DFT-PBEsol gives the (110) face of cubic Hf2CuGa [Fm-3m, no. 225] (t_film = 4.6 Å) a density of states within about 0.2 eV of the Fermi energy of 1.358 states/eV per atom. DFT-HSE06 predicts that the (100) surface of Co5Pt4 [I4/mmm] (7.8 Å film) (remark: doubtful: the cells may be in different spin or electronic states, so their differences needn't come from the stated change) has a density of states within about 0.2 eV of the Fermi energy of 0.300 states/eV per atom and a spin polarisation near the Fermi level of -21.59 %. r²SCAN+D3(BJ)-ATM+SOC gives tetragonal HfTa4Nb5 [P4/mmm, no. 123] a density of states within about 0.2 eV of the Fermi energy of 1.400 states/eV per atom. r²SCAN+SOC gives the (101) face of tetragonal Rh5Al [P4/mmm, no. 123] (t_film = 10.6 Å) a density of states within about 0.2 eV of the Fermi energy of 1.176 states/eV per atom.